Computed values

## Ba2Cu3BiO6 in No. 123
TM results
calculated band gap: 0.00 eV